{"formula": "VSi17N24", "sg": "Pm", "xc": "DFT (r2SCAN)", "K0 [GPa]": 249}
{"formula": "tetragonal MnCu2", "sg": "I4/mmm", "xc": "OFR2", "largest site-resolved magnetic moment [μ_B]": 3.59, "Js [T]": 1.22, "magnitude of the spin polarisation P at the Fermi energy [%]": 15, "energy of the lowest non-ferromagnetic order relative to the ferromagnetic state [meV per magnetic atom]": 139}